DFT results

r2SCAN+rVV10 gives the etch step (*Si)2SiF2 + HCl(g) → (*Si)SiClF2 + *SiH (HCl breaking the Si-Si back bond; once the site has reacted with 1 F2) on slab of Si(111) whose top-layer atoms are each capped with one F (1.15 nm² slab model) (remark: an adsorbed atom starts beneath the surface) a zero-point vibrational energy (ZPVE) correction to the barrier height from the adsorbed state of -0.05 eV, a ΔZPE (separated reactants → TS) of -0.03 eV and a ZPE correction to the reactant adsorption energy of 0.02 eV. r2SCAN+rVV10 predicts that the etch step (*O)3SiF + HF(g) → (*O)2SiF2 + *OH (HF breaking the Si-O back bond, with a neighbouring group of the surface as the proton's relay) on a-SiO2 with 4.1 OH/nm² (1.45 nm² cell, Si site starting with one 1.58 Å bond to F and 1.60, 1.61 and 1.63 Å bonds to O) (remark: one patch of a glass that a learned potential made; one site of one small amorphous model; the reference surface relaxed to a lower form; the surface is metastable, as it has a lower form) has a ΔE_ZPE for the barrier measured from the adsorbed state of -0.07 eV, a ΔZPE of the transition state relative to the separated reactants of 0.01 eV, a zero-point correction to the adsorption energy before reaction of 0.08 eV and a ZPE(product) − ZPE(separated reactants) of 0.09 eV. r2SCAN+rVV10 predicts that the reaction Ge2H6(g) → GeH3* + GeH3* (dissociative adsorption) at two neighbouring rebonded atoms at a step's foot (bare Ge and bare Ge) on otherwise H-covered Si(001)-2×1 with rebonded SB steps (4.73 nm² cell) has a ZPE(TS) − ZPE(adsorbed state) of 0.00 eV, a ZPE(TS) − ZPE(separated reactants) of -0.01 eV, a zero-point energy correction to the adsorption energy before reaction of 0.00 eV and a ZPE contribution to the overall reaction energy, from the separated reactants to the product of 0.03 eV. r2SCAN+rVV10 gives the reaction SiH4(g) → SiH3* + H* (dissociative adsorption) at the two atoms of one dimer (bare Ge and bare Ge) on otherwise H-passivated Ge(001)-2×1 surface (lateral cell area of 2.56 nm²) a ZPE(TS) − ZPE(adsorbed state) of -0.05 eV, a ZPE(TS) − ZPE(separated reactants) of -0.01 eV, a zero-point energy correction to the adsorption energy before reaction of 0.03 eV and a ZPE contribution to the overall reaction energy, from the separated reactants to the product of 0.04 eV.